{"compound": "hafnon (HfSiO4)", "method": "r2SCAN", "density [g/cm³]": 6.97, "energy above competing phases [meV/atom]": -41, "cohesive energy [eV/atom]": 7.19, "lab value": "density 6.97 g/cm³ (zircon type (hafnon), synthetic)"}
{"compound": "ZnTa2O6", "space_group": "Imm2", "method": "HSE06 with spin-orbit coupling where it matters, at 300 K", "density-of-states mass of the electrons in HSE06 [mₑ]": 1.18}
{"compound": "ε-Fe2N-type W2C", "method": "PBEsol", "formation energy [eV per atom]": -0.1, "lab value": "W2C (P-3m1): formation enthalpy -26.4 kJ/mol (298 K)"}
{"compound": "Ru2P(1 1 2) surface", "space_group": "Pnma", "method": "r2SCAN", "work function [eV]": 4.7}
{"compound": "ZnBaAs2O7(1 0 0) surface", "space_group": "P21/c", "method": "r2SCAN", "surface energy [J/m²]": 0.7}
{"compound": "GaSm7Cs8Ge8Se32", "space_group": "P1", "method": "HSEsol", "remark": "4f levels left out", "computed band gap [eV]": 2.3}
{"compound": "rock-salt NbC", "space_group": "Fm-3m", "system": "(100) surface", "method": "BEEF-vdW, on RPBE's structures", "adsorption energy of H by BEEF-vdW [eV]": 0.43, "adsorption energy of N by BEEF-vdW [eV]": 0.08, "adsorption energy of H less that of N by BEEF-vdW [eV]": 0.35}
{"compound": "Pd3P2S8", "space_group": "P-3m1", "method": "HSE06+D3", "magnetic moment [μB per atom]": 0.0}